DFT results

We ran harmonic transition-state theory on RPBE//rev-vdW-DF2 on the reaction Ru(acac)2(CO)2* → Ru(CH3C(O)CHC(CH2)O)(acac)(CO)2* + H* on Ru(10-15) (acac: acetylacetonate) (remark: the barrier may be far too high, as the path may not begin at the reactant's lowest pose) and found that its log10(k_1/s⁻¹), forward step, T = 200 °C is 2.2, its log10(k_1/s⁻¹), forward step, T = 300 °C is 3.9 and its log10(k_1/s⁻¹), forward step, T = 400 °C is 5.2.

When Ir(100): Ir(CH₃C(O)CHC(CH₂)O)(CO)₂* -> Ir(CO)₂* + CH₃C(O)CHC(CH₂)O* is calculated with harmonic transition-state theory on rev-vdW-DF2 (remark: this method missed its lab check on barriers; no saddle was found on the path), the log10(k_1/s⁻¹), forward step, T = 200 °C is 8.3, the log10(k_1/s⁻¹), forward step, T = 300 °C is 9.3, the log10(k_1/s⁻¹), forward step, T = 400 °C is 10.0 and the log₁₀(k_−1/s⁻¹), reverse step, per site with θ = 1 for each reacting adsorbate, T = 300 °C is 7.2.

We ran harmonic transition-state theory on optB88-vdW//rev-vdW-DF2 on the reaction Ru(tmm)(CO)3* → Ru(tmm)(CO)2* + CO* on Al-terminated RuAl(100) precovered with 1.9 tmm per nm² (1.61 nm² cell, tmm: trimethylenemethane) (remark: the same calculation in rev-vdW-DF2 missed its lab check on clean surfaces' barriers; may be too fast, as any rise to the separated fragments isn't counted) and found that its log10(k_1/s⁻¹), forward step, T = 200 °C is 9.6, its log10(k_1/s⁻¹), forward step, T = 300 °C is 10.2, its log10(k_1/s⁻¹), forward step, T = 400 °C is 10.6 and its log10 of the reactive sticking probability at 300 °C, assuming no blocking by the layer is 0.0.

When CH₃I(a) → CH₃(a) + I(a) on the Al-terminated (100) face of NiAl is calculated with harmonic transition-state theory on RPBE//rev-vdW-DF2, the log10(k_1/s⁻¹), forward step, T = 200 °C is 8.5, the log10(k_1/s⁻¹), forward step, T = 300 °C is 9.2, the log10(k_1/s⁻¹), forward step, T = 400 °C is 9.7, the log₁₀(k_−1/s⁻¹), reverse step, per site with θ = 1 for each reacting adsorbate, T = 300 °C is -10.8 and the common logarithm of the reaction probability per molecule striking the surface from the gas at 300 °C is -4.1.